Simulation summary

| formula | symmetry | theory | K_0 [GPa] |
|---|---|---|---|
| LiAg₄ | Immm | DFT (PBEsol) | 90 |
| InGa2S3 | C2/m | PET-OMAD-S+D3(BJ) (machine-learned potential) | 36 |
| zirconium monosulfide (ZrS) | P-62m | r2SCAN meta-GGA | 123 |
| Ti₃GeO | Cmcm | SevenNet-l3i5 (machine-learned potential) | 169 |